Q: What does HSE give for a neutral missing phosphorus atom in Fr2GeP2 in Ibam (supercell size: 30 atoms)?
A: The calculated maximum gap around the Fermi energy is 0.857 eV, the calculated HOMO-LUMO gap is 0.857 eV, the total magnetic moment per cell is 1 Bohr magnetons and the largest local spin magnetic moment μ_spin is 0.170 Bohr magnetons.

Q: What does mBEEF give for Al3Ga4P3As4 in Cm?
A: The calculated maximum gap around the Fermi energy is 1.827 eV and the calculated HOMO-LUMO gap is 1.827 eV.

Q: What does r²SCAN give for substitutional zinc on the aluminum site (site 2 of 5) in Al5In3PAs7 in Cm (site fraction 1/15)?
A: The calculated maximum gap around the Fermi energy is 1.083 eV and the calculated HOMO-LUMO gap is 0.000 eV.

Task: estimate the HSE result for substitutional indium on the magnesium site in HgCd3Mg2Te6 in P-4m2 (site fraction 1/8).
Answer: calculated maximum gap around the Fermi energy 1.232 eV and calculated HOMO-LUMO gap 0.000 eV

Task: estimate the DD-RSH-CAM result for a neutral manganese-on-magnesium antisite in MnMgLi2F6 in R3 (supercell size: 40 atoms).
Answer: calculated maximum gap around the Fermi energy 10.21 eV, calculated HOMO-LUMO gap 10.21 eV, total magnetic moment per cell 25 Bohr magnetons and largest local spin magnetic moment μ_spin 4.525 Bohr magnetons

Task: estimate the HSEsol result for chalcopyrite CuInS2 in I-42d.
Answer: calculated maximum gap around the Fermi energy 1.273 eV and calculated HOMO-LUMO gap 1.273 eV
When it is measured, the band gap is 1.5 eV (chalcopyrite, 298 K).

Q: What does HSE give for Ni substituting for Al in Al2O3 in Pbcn (1 in 16)?
A: The calculated maximum gap around the Fermi energy is 2.607 eV, the calculated HOMO-LUMO gap is 2.592 eV, the total magnetic moment per cell is 1 Bohr magnetons and the largest local spin magnetic moment μ_spin is 0.880 Bohr magnetons.
Measurements on undoped Al2O3 (phase not stated) find a band gap of 8.8 eV (approximate).

Q: What does GGA-PBEsol give for substitutional zinc on the gallium site (site 4 of 5) in Ga5InPAs5 in Pm (site fraction 1/10)?
A: The calculated maximum gap around the Fermi energy is 0.388 eV and the calculated HOMO-LUMO gap is 0.000 eV.

Q: What does HSE give for substitutional silver on the copper site in GaCuMg2S4 in I-42m (site fraction 1/5)?
A: The calculated maximum gap around the Fermi energy is 2.988 eV and the calculated HOMO-LUMO gap is 2.988 eV.

Q: What does HSE give for P substituting for Te (site 2 of 3) in Cd5ZnSe3Te3 in P3m1 (1 in 9)?
A: The calculated maximum gap around the Fermi energy is 1.141 eV and the calculated HOMO-LUMO gap is 0.000 eV.

Q: What does HSE give for a neutral missing tellurium atom (next to 2 Hg and 2 Zn) in Zn2HgPbTe4 in Pmm2 (supercell size: 32 atoms)?
A: The calculated maximum gap around the Fermi energy is 0.926 eV and the calculated HOMO-LUMO gap is 0.926 eV.

Q: What does r²SCAN give for Cd5MgSe6 in R3?
A: The calculated maximum gap around the Fermi energy is 1.420 eV and the calculated HOMO-LUMO gap is 1.420 eV.

Q: What does HSE give for substitutional yttrium on the zirconium site in cubic zirconium vanadate in Pa-3 (site fraction 1/4)?
A: The calculated maximum gap around the Fermi energy is 3.955 eV, the calculated HOMO-LUMO gap is 0.000 eV, the total magnetic moment per cell is 1 Bohr magnetons and the largest local spin magnetic moment μ_spin is 0.066 Bohr magnetons.
Measurements on undoped ZrV2O7 (Pa-3) find an optical gap of 2.05 eV (ceramic, 298 K, UV-vis absorption).

Task: estimate the HSE result for substitutional gold on the germanium site in Ge2As2Te5 in P-3m1 (site fraction 1/8).
Answer: calculated maximum gap around the Fermi energy 0.378 eV and calculated HOMO-LUMO gap 0.000 eV

Task: estimate the HSE result for AgSrBaSb in F-43m.
Answer: calculated maximum gap around the Fermi energy 0.543 eV and calculated HOMO-LUMO gap 0.543 eV

Q: What does DD-RSH-CAM give for Zn2CdMg3Se6 in Cm?
A: The calculated maximum gap around the Fermi energy is 3.309 eV and the calculated HOMO-LUMO gap is 3.309 eV.